Computed values

* ZrSiTe (zirconium silicon telluride), ultrathin sheet: PBEsol (remark: doubtful: differences from other cells or methods may come from unequal k-meshes, smearings or other settings) lowest q = 0 optical phonon frequency ν_opt (minus sign if imaginary) 65.85 cm-1
* trigonal LiInS₂ (lithium indium disulfide) (space group P3m1): PBEsol lowest q = 0 optical phonon frequency ν_opt (minus sign if imaginary) 55.23 cm-1
* CaCdPF (space group P4/nmm): PET-MAD-S 1.6 (machine-learned potential) lowest q = 0 optical phonon frequency ν_opt (minus sign if imaginary) 53.88 cm-1
* tetragonal Li₄AsH (space group I4₁/a): PET-MAD-S 1.6 (machine-learned potential) lowest q = 0 optical phonon frequency ν_opt (minus sign if imaginary) 98.12 cm-1
* tetragonal HfO₂ (hafnium(IV) oxide) (space group P4₂/nmc), (001) biaxial strain, ε = -3%: PET-OMAD-S (machine-learned potential) lowest q = 0 optical phonon frequency ν_opt (minus sign if imaginary) 114.9 cm-1
* hexagonal La2O3 (space group P-3m1): PBE lowest q = 0 optical phonon frequency ν_opt (minus sign if imaginary) 97.68 cm-1, average ε∞ 4.754; vs expt.: electronic permittivity 4 (refractive index squared)
* tetragonal Hg₂SeS (space group P4̄m2): LDA lowest q = 0 optical phonon frequency ν_opt (minus sign if imaginary) 20.15 cm-1
* trigonal Ga₂AlLi₂As (space group P3m1): PET-OMAD-S (machine-learned potential) lowest q = 0 optical phonon frequency ν_opt (minus sign if imaginary) 76.65 cm-1
* Ge2SiC (space group Pmm2), -1% uniaxial strain along [010]: PET-MAD-S 1.6 (machine-learned potential) (remark: doubtful: it relaxed to a cell whose proportions differ from the given one's by over 8%) lowest q = 0 optical phonon frequency ν_opt (minus sign if imaginary) 145.8 cm-1
* tetragonal AlSc₂N₃ (space group I4/mmm): PBE lowest q = 0 optical phonon frequency ν_opt (minus sign if imaginary) 74.89 cm-1
* ZrSe₂ (zirconium(IV) selenide), ultrathin sheet, uniaxial Δa/a0 = +2.4%, with a the shortest lattice vector: GFN1-xTB (tight binding) lowest q = 0 optical phonon frequency ν_opt (minus sign if imaginary) 102.0 cm-1
* tetragonal CoSi₂ (cobalt disilicide) (space group P4/mmm): PET-OMat-S (machine-learned potential) lowest q = 0 optical phonon frequency ν_opt (minus sign if imaginary) 194.4 cm-1
* rhombohedral AlGa₂InSb₄ (space group R3m): MACE-MPA-0 (machine-learned potential) lowest q = 0 optical phonon frequency ν_opt (minus sign if imaginary) 20.75 cm-1
* hexagonal MoTaB₄ (space group P6̄m2): PET-OMat-S (machine-learned potential) lowest q = 0 optical phonon frequency ν_opt (minus sign if imaginary) 102.2 cm-1
* orthorhombic Cr₂VO₆ (space group Cmmm): PET-OMat-S (machine-learned potential) lowest q = 0 optical phonon frequency ν_opt (minus sign if imaginary) -105.5 cm-1
* TeN2 (space group P63/mmc), on the lattice of WN2: PET-OMat-S (machine-learned potential) lowest q = 0 optical phonon frequency ν_opt (minus sign if imaginary) -121.7 cm-1
* orthorhombic Ni₈PtFe₃ (space group Pmmm): EAM (force field) lowest q = 0 optical phonon frequency ν_opt (minus sign if imaginary) 88.21 cm-1
* tetragonal ZnAg₂O₄ (space group I4₁/amd): MACE-MPA-0 (machine-learned potential) lowest q = 0 optical phonon frequency ν_opt (minus sign if imaginary) 64.36 cm-1
* AlInN2 (space group P3m1): PBEsol lowest q = 0 optical phonon frequency ν_opt (minus sign if imaginary) 142.6 cm-1
* orthorhombic SbGaPAs (space group Pmm2): PET-OMat-S (machine-learned potential) lowest q = 0 optical phonon frequency ν_opt (minus sign if imaginary) 63.39 cm-1
* monoclinic Al₄P₂AsSb (space group Cm): MACE-MPA-0 (machine-learned potential) lowest q = 0 optical phonon frequency ν_opt (minus sign if imaginary) 74.95 cm-1
* rhombohedral SnAlMo₂Ti₄ (space group R3̄m): SevenNet-l3i5 (machine-learned potential) lowest q = 0 optical phonon frequency ν_opt (minus sign if imaginary) 79.65 cm-1
* BaSnS2 (space group P21/c), +1% uniaxial strain along [010]: PBEsol lowest q = 0 optical phonon frequency ν_opt (minus sign if imaginary) 22.14 cm-1, average ε∞ 7.722, directionally averaged long-wavelength refractive index 2.779
* SnSb₂Te₄, ultrathin sheet: LDA lowest q = 0 optical phonon frequency ν_opt (minus sign if imaginary) 33.96 cm-1